PBEsol gives w-Al0.75Sc0.25N with 6.25% Zr and 2.08% compensating vacancies on the cation sublattice ((0001) film, +2% biaxial strain, one Al32Sc12Zr3N48 SQS) (remark: not checked against measurements) a longitudinal sound speed along c at open circuit of 7.96 km/s. ωB97M-V//ωB97X-D3(BJ) gives F-atom loss on electron ionization of gaseous AlFI (products: AlI⁺ + F + 2 e⁻) (remark: not checked against measurements) a thermochemical threshold energy at 0 K of 13.30 eV. RPBE gives the MnP-type NiSi(010) / F (12.3 atoms/nm²) / MnP-type NiSi(010) stack (lower layer first, close-packed rows parallel) (remark: the same calculation in r2SCAN missed its lab check; an idealized interface; a small or negative work is unsure) a work of separation (at the weakest cut) of -0.21 J/m². r2SCAN+rVV10 gives a free-standing (001) slab of tetragonal (P42/nmc) HfO2 with 7 cation layers (bare slab, Miller indices for a 3.6 × 3.6 × 5.2 Å cell) (remark: not checked against measurements) a spacing between cation layers 1 and 2 (counted from the surface, mean of both faces) of 2.628 Å, a spacing between cation layers 2 and 3 (counted from the surface, mean of both faces) of 2.599 Å and a spacing between cation layers 3 and 4 (counted from the surface, mean of both faces) of 2.590 Å. rev-vdW-DF2 predicts that the reaction NH3* + O* → NH2* + OH* on the Cu(111) surface has a N-H distance in the transition state (breaking bond) of 2.49 Å, a H-O distance in the transition state (forming bond) of 0.98 Å, a magnitude of the transition state's imaginary frequency (rigid slab) of 133 cm-1, a net Bader charge on the adsorbate in the transition state of -0.96 e and a zero-point correction to the forward barrier of -0.10 eV. HSE06 predicts that a missing O atom near the interface of Al2O3 on In0.5Ga0.5As(001) terminated by cations (3.3 Å into the amorphous Al2O3 from interface 2, the lower cation-terminated (001) face of In0.5Ga0.5As against Al2O3, at a site bonded to 3 Al) (remark: one site in one model; shallow levels aren't counted; a nearby site is lower; a lower state of another sort isn't counted; a lower structure may be missing) has a stable charge across the gap of In0.5Ga0.5As of 2 e. transition-state theory on ωB97M-V//r2SCAN+rVV10 predicts that the reaction NH2* + CF3COOH → O2CCF3* + NH3 on a-Si3N4 with an areal density of 4.3 per nm² for NH2 and 4.3 per nm² for NH (10 Pa gas pressure, 1.16 nm² cell) (remark: r2SCAN+rVV10 missed its lab check on sticking probabilities; its edge-sharing tetrahedra may be unusually reactive; one patch of a glass that a learned potential made; the slab has a lower form) has a Arrhenius activation energy of the reaction from the adsorbed state (250 °C) of 0.57 eV, a log10 of the rate constant of the reaction from the adsorbed state in s⁻¹ (250 °C) of 7.0, a log10 of the reverse rate constant in s⁻¹ (250 °C) of 2.8 and a log10 of the reaction probability per collision (250 °C) of -2.2. r2SCAN on HSE06 geometries gives a hydrogen interstitial defect next to gold at a substitutional site in Si (charge +1, spin 1/2, about C1 symmetry, nucleus: Si with 4 Si at 2.35 to 2.36 Å, 3.8 Å from the atom with the most spin) (remark: the isotropic part lacks core polarization) an isotropic ²⁹Si hyperfine coupling a of -20.5 MHz and an axial ²⁹Si hyperfine coupling b (A∥ = a + 2b) of -4.62 MHz. HSE06 predicts that nitrogen at a substitutional site in Ge (q = -1) (remark: from a small supercell, whose images affect the defect strongly) has a distance from N to Ge (the 4 nearest Ge) of 2.13 Å. r2SCAN + T-matrix and Boltzmann transport predicts that a nitrogen substitutional on germanium in zinc blende GeSi (off-center nitrogen in the -1 charge state, ordered host model, no scattering by free electrons or holes) (remark: this method missed its lab check on dopants that give free carriers; the real, disordered material conducts heat much less well; its structure depends on the supercell's size) has a lattice thermal conductivity at 300 K (1e17 defects/cm³) of 126 W/(m K), a lattice thermal conductivity at 300 K (1e18 defects/cm³) of 113 W/(m K), a lattice thermal conductivity at 300 K (1e19 defects/cm³) of 75.7 W/(m K) and a lattice thermal conductivity at 300 K (1e20 defects/cm³) of 30.0 W/(m K). harmonic transition-state theory on rev-vdW-DF2 gives the Cl-transfer step from adsorbed RhCl(CO) to the Rh(211) surface, RhCl(CO)* → Rh(CO)* + Cl* (remark: this method missed its lab check on barriers) a log10 of the forward rate constant in s⁻¹ (200 °C) of 10.9, a log10 of the forward rate constant in s⁻¹ (300 °C) of 11.3, a log10 of the forward rate constant in s⁻¹ (400 °C) of 11.6 and a log10 of the backward rate constant in s⁻¹ (300 °C, per site at unit coverages) of 9.7. optB88-vdW//rev-vdW-DF2 predicts that scission of surface-bound Al(CH3)3 into surface-bound Al(CH3)2 and CH3 on the Al/Co termination of CoAl(110) (remark: this method puts whole depositions too far uphill) has a reaction energy (each species adsorbed separately) of -0.59 eV. r2SCAN+rVV10 predicts that an F atom (bonded to Ir of the surface; one of 2 alike) of reacted F2 (split into 2 × F (on Ir)) on (2×2)-O_fcc/Ir(111) at θ_O = 0.25 (surface coverage 0.98 nm⁻²) (remark: other products may be lower) has a bond length F-Ir (to the surface) of 1.94 Å and a height above the adsorbate-free surface's top heavy atom of 0.7 Å. HSE06 ΔSCF on r2SCAN+rVV10 geometries gives a surface O atom (bonded to H and 2 Al, and to Zr of the adsorbate; 0.1 Å above the adsorbate-free surface's top heavy atom) beside the adsorbed product of the step O-H* + O-ZrCl3* → (O)2ZrCl2* + HCl (earlier: ZrCl4 binds at O-H and loses Cl as HCl) on hydroxylated α-Al2O3(0001), with 15.3 bridging OH per nm² (coverage 0.73 per nm²) (remark: its lab check passed, but had no case like this; the product may have lower forms) a core-level O 1s binding energy (from the vacuum level of the adsorbate-free surface, calibrated to one measured line) of 536.11 eV and a core-level O 1s binding-energy shift (relative to the substrate's own line) of 1.95 eV. HSE06 predicts that monoclinic P21/c ZrO2 co-doped with In (3.12%) and Ta (3.12%) on the cation sublattice (cell and ions relaxed to zero stress, single Zr30InTaO64 SQS cell) has a mean static permittivity (at fixed strain) of 19.4, a lowest principal static permittivity (at fixed strain) of 16.3, a middle principal static permittivity (at fixed strain) of 20.1 and a highest principal static permittivity (at fixed strain) of 21.9. HSE06 gives a cobalt substitutional on gallium in InGaZnO4 [P2/m] (cation-ordered structure, total magnetic moment 4 μB for q = 0 and 3 μB for q = -1) (remark: such energies were too low in their lab check) a vertical photoionization energy (electron release from charge -1) of 1.96 eV and a vertical emission energy if radiative (hole capture at charge -1) of 1.06 eV. scalar-relativistic r2SCAN predicts that a free pair of neutral strontium and tantalum atoms (lowest electronic state found, positive when Ta carries the partial positive charge) has a dipole moment (1.4 Å apart) of -0.72 D, a dipole moment (1.5 Å apart) of -1.02 D, a dipole moment (1.6 Å apart) of -1.50 D, a dipole moment (1.8 Å apart) of -5.20 D, a dipole moment (2 Å apart) of -4.98 D and a dipole moment (2.2 Å apart) of -4.46 D. r2SCAN+rVV10//rev-vdW-DF2 gives SiI adsorbed on Si-terminated C54-TiSi2(111) precovered with 17.6 Si per nm² (1.36 nm² cell) (remark: the same calculation in rev-vdW-DF2 missed its lab check on clean surfaces; the surface itself rearranges; the layer rearranges into a lower form than its reference; the layer has a lower arrangement that the search missed; the search may have missed a lower arrangement of the layer) a formation energy (against SiH4(g), HI(g) and H2(g)) of -1.76 eV and a change in adsorption energy from the clean surface (positive if weaker) of -0.74 eV. rev-vdW-DF2 gives solid Al(C2H6Se)Cl3 (C2H6Se has SMILES C[Se]C) (molecular crystal, space group Pbcm, 4 formula units per primitive cell) (remark: this method missed its lab check on differences between like compounds) a change in zero-point energy on sublimation of -3.7 kJ/mol. ωB97M-V//ωB97X-D3(BJ) predicts that gaseous GeEt3 (name: triethylgermanium) has a Ge 4p share of the extra electron's orbital in the relaxed anion of 57 %, a Ge 4s share of the extra electron's orbital in the relaxed anion of 18 %, a C 2p share of the extra electron's orbital in the relaxed anion of 12 %, a H 1s share of the extra electron's orbital in the relaxed anion of 8 % and a root-mean-square radius of the extra electron's orbital in the relaxed anion of 2.0 Å. r2SCAN on HSE06 geometries predicts that Ge on In's site next to N on O's site in bixbyite In2O3 [Ia-3] (charge +3, spin 1/2, on the In site with 6 O at a mean 2.19 Å, about C1 symmetry, nucleus: In with 6 O at 2.11 to 2.33 Å, 3.19 Å from the atom with the most spin) (remark: the isotropic part lacks core polarization) has an isotropic ¹¹⁵In hyperfine coupling a of 42.9 MHz and an axial ¹¹⁵In hyperfine coupling b (A∥ = a + 2b) of 5.81 MHz. rev-vdW-DF2 on r2SCAN+rVV10 geometries gives Mo/1H-WSe2 monolayer with one upper-face Se monovacancy (one Mo atom, no substrate) (remark: not checked against measurements; the top is a crossing of two electronic states; from below, a trap on the path costs more to leave) a barrier to pass through the sheet from where it lands (from above) of 3.65 eV and a barrier to pass through the sheet from where it lands (from below) of 0.39 eV. r2SCAN+rVV10 predicts that the reaction Si-O + HBr → Si-Br + H-O of one molecule with one Si-O bond in amorphous organosilicate dielectric (SiCOH) averaging 0.67 methyl groups per silicon atom (simulated as Si27C18O45H54) (in the reaction product, for a 1.62 Å bond chosen as representative, where the Si under attack was bound to 3 O and 1 C and the departing O to 2 Si at 150° to the bond) (remark: the glass is a bond-switching model) has a distance from the attacked Si to the leaving O of 3.69 Å, a distance from the attacked Si to the molecule's Br of 2.21 Å, a distance from the molecule's Br to the transferred H of 2.90 Å and a distance from the leaving O to the transferred H of 0.97 Å. r2SCAN with semicore states gives an O atom (bonded to 3 In and 1 Ga at 1.86 to 2.38 Å) in amorphous indium gallium oxide with an atomic In:Ga ratio of 3:1 (quenched sample no. 3, free of defects) (remark: such values missed their lab check; a learned potential made the glass) a quadrupole coupling C_Q of ¹⁷O of 2.03 MHz.